DFT results

* non-crystalline In-Zn oxide of metal composition In:Zn = 2:1, O atom (of a hydroxyl; neighbours In at 2.16 Å (which has 6 O), In at 2.17 Å (5 O), In at 2.33 Å (5 O); H at 0.990 Å; 0.99 Å from the defect) at interstitial H (charge +1; as a hydroxyl; nearest metals In at 2.6 Å, In at 2.6 Å, In at 2.7 Å, Zn at 2.8 Å and Zn at 2.9 Å), broadened by 1 eV, energy scale aligned to the experimental peak of ZnO: r²SCAN with a full core hole (remark: such values missed their lab check; a learned potential made the glass) O K-edge XANES onset energy at σ = 0.25 Mb 533.71 eV, intensity-weighted mean energy of the O K-edge absorption (528–548 eV) 539.27 eV, position of the only O K-edge absorption peak 538.5 eV
* a-In–Ga–Zn–O with cation ratio In:Ga:Zn = 2:1:1, O atom (neighbours Ga at 1.89 Å (which has 5 O), In at 2.14 Å (6 O), In at 2.18 Å (6 O), In at 2.48 Å (6 O)), non-defective cell, melt-quench realization 8, spectrum broadened by 1 eV, photon energies calibrated using the experimental ZnO peak: LAK with a full core hole on r²SCAN geometries (remark: such values missed their lab check; a learned potential made the glass) O K-edge XANES onset energy at σ = 0.25 Mb 532.09 eV, intensity-weighted mean energy of the O K-edge absorption (528–548 eV) 538.39 eV, O K-edge XAS peak position (1st of 3 peaks) 533.9 eV, O K-edge XAS peak position (peak 2 of 3) 536.4 eV, oxygen K-edge NEXAFS peak position (3rd peak out of 3) 539.1 eV
* non-crystalline Ga-Zn oxide of metal composition Ga:Zn = 5:1, O atom (neighbours Ga at 1.85 Å (which has 4 O), Ga at 1.96 Å (4 O), Zn at 2.01 Å (4 O), Ga at 2.25 Å (5 O); 3.12 Å from the defect) at an O vacancy (charge +2; the missing O was bonded to 1 Ga and 2 Zn; nearest metals Ga at 2.3 Å, Zn at 2.9 Å, Ga at 2.9 Å, Zn at 2.9 Å and Ga at 3.3 Å), broadened by 1 eV, energy scale aligned to the experimental peak of ZnO: LAK with a full core hole on r²SCAN geometries (remark: such values missed their lab check; a learned potential made the glass) O K-edge XANES onset energy at σ = 0.25 Mb 532.68 eV, intensity-weighted mean energy of the O K-edge absorption (528–548 eV) 538.88 eV, O K-edge XAS peak position (1st of 4 peaks) 534.8 eV, O K-edge XAS peak position (peak 2 of 4) 538.5 eV, oxygen K-edge NEXAFS peak position (3rd peak out of 4) 541.3 eV, 4th peak energy in O K-XANES (of 4 peaks) 544.5 eV
* non-crystalline In-Ga oxide of metal composition In:Ga = 2:1, O atom (neighbours Ga at 1.92 Å (which has 3 O), In at 2.19 Å (6 O), In at 2.21 Å (5 O), In at 2.42 Å (6 O); 2.7 Å from the defect) at an O vacancy (charge 0; the missing O was bonded to 2 In and 2 Ga; nearest metals Ga at 1.6 Å, Ga at 1.7 Å, In at 2.6 Å, In at 2.8 Å and Ga at 3.4 Å), broadened by 1 eV, energy scale aligned to the experimental peak of ZnO: r²SCAN with half a core hole (remark: such values missed their lab check; a learned potential made the glass; includes a lasting rearrangement of the glass) O K-edge XANES onset energy at σ = 0.25 Mb 531.40 eV, intensity-weighted mean energy of the O K-edge absorption (528–548 eV) 538.49 eV, O K-edge XAS peak position (1st of 4 peaks) 533.7 eV, O K-edge XAS peak position (peak 2 of 4) 539.5 eV, oxygen K-edge NEXAFS peak position (3rd peak out of 4) 541.9 eV, 4th peak energy in O K-XANES (of 4 peaks) 546.4 eV